crystal & system & theory & remark & result \\
\hline
clean AlN(10$\bar{1}$0) surface & surface N atom (bonded to 3 Al, and to C of the adsorbate; level with the adsorbate-free surface's top heavy atom; one of 2 alike) beside reacted hexafluoroacetylacetone (enol) (split into C5H2F5O2 (on Al and N) and F (on Al)), adsorbed at an areal density of 1.08/nm² & PBEsol ΔSCF on r²SCAN+rVV10 geometries & its lab check passed, but had no case like this; other products may be lower & N 1s BE (vs. E$_{vac}$ of the adsorbate-free surface, one-point calibration to experiment) 402.76 eV; ΔE$_{B}$(N 1s) relative to the substrate line 1.41 eV \\
amorphous HfO$_{2}$ with 6.7 OH groups/nm² & N atom (bonded to 2 C and Ta, and to Hf of the surface) of intact adsorbed Ta(NMe2)5, adsorbed at an areal density of 0.84/nm² & PBEsol ΔSCF on r²SCAN+rVV10 geometries & its lab check passed, but had no case like this; one small patch, and a learned potential made the glass; a bond of the surface opens & N 1s BE (vs. E$_{vac}$ of the adsorbate-free surface, one-point calibration to experiment) 402.70 eV \\
hydroxyl-covered monoclinic ZrO$_{2}$($\bar{1}$11) with a bridging OH density of 4.5 × 10¹⁴ cm⁻² & N atom (bonded to 2 C and Zr, and to Zr of the surface; one of 2 alike) of intact adsorbed Zr(NMe2)4, adsorbed at an areal density of 0.75/nm² & HSE06 ΔSCF on r²SCAN+rVV10 geometries & its lab check passed, but had no case like this; a bond of the surface opens & N 1s BE (vs. E$_{vac}$ of the adsorbate-free surface, one-point calibration to experiment) 402.47 eV \\
clean TiN(100) surface & surface N atom (bonded to 5 Ti, and to Si of the adsorbate; 0.1 Å above the adsorbate-free surface's top heavy atom) beside the adsorbed product of the step SiCl3* → SiCl2* + Cl* (earlier: Si2Cl6 dissociates at its bond to SiCl3; SiCl3 = trichlorosilyl), adsorbed at an areal density of 0.86/nm² & r²SCAN ΔSCF on r²SCAN+rVV10 geometries & its lab check passed, but had no case like this; the program warned about the relaxation's electronic state; the product may have lower forms & E$_{B}$(N 1s) (E$_{F}$ = 0, calibrated to one experimental line) 397.31 eV; ΔE$_{B}$(N 1s) relative to the substrate line 0.09 eV; initial-state component of the N 1s binding energy shift with respect to the substrate line -0.04 eV; final-state term of ΔE$_{B}$(N 1s) relative to the substrate peak 0.13 eV \\
β-Si3N4(0001) with 6.0 NH2 and 6.0 NH per nm² & N atom (in C4H13N2Si; bonded to H, C and Si; donating an H bond to N) of the adsorbed product of the step N-SiH2(NHtBu)* + NH2 → N-SiH(NH2)(NHtBu)* + H (earlier: SiH2(NHtBu)2 binds at N-H and loses NHtBu as tBuNH2), coverage 0.67 per nm² & HSE06 ΔSCF on r²SCAN+rVV10 geometries & its lab check passed, but had no case like this; the product may have lower forms & N 1s BE (vs. E$_{vac}$ of the adsorbate-free surface, one-point calibration to experiment) 401.99 eV; ΔE$_{B}$(N 1s) relative to the substrate line 1.55 eV \\
α-cristobalite SiO2(101) with 2.4 OSiMe3 and 2.4 OH per nm² & N atom (in a molecule with no bond to the surface; bonded to 2 C and Zr; one of 3 alike) of intact adsorbed ZrCp(NMe2)3, coverage 0.61 per nm² & r²SCAN ΔSCF on r²SCAN+rVV10 geometries & its lab check passed, but had no case like this; one of several forms of this termination & N 1s BE (vs. E$_{vac}$ of the adsorbate-free surface, one-point calibration to experiment) 402.05 eV \\
distorted, bare (100) slab of cubic TaN & N atom (in C2H6N; bonded to 2 C, and to Ta of the surface) of reacted Sn(NMe2)4 (split into C6H18N3Sn (on Ta) and C2H6N (on Ta)), adsorbed at an areal density of 0.65/nm² & RPBE ΔSCF on r²SCAN+rVV10 geometries & its lab check passed, but had no case like this; the thin slab distorts; the surface is metastable, as it has a lower form; the slab is probably too thin, so it may be 0.4 eV off; other products may be lower & E$_{B}$(N 1s) (E$_{F}$ = 0, calibrated to one experimental line) 398.25 eV; ΔE$_{B}$(N 1s) relative to the substrate line -0.20 eV \\
bare Pd(111) & N atom (in F2N; bonded to 2 F, and to Pd of the surface) of reacted NF3 (split into F2N (on Pd) and F (on Pd)), coverage 0.95 per nm² & r²SCAN ΔSCF on r²SCAN+rVV10 geometries & its lab check passed, but had no case like this; other products may be lower & E$_{B}$(N 1s) (E$_{F}$ = 0, calibrated to one experimental line) 400.70 eV \\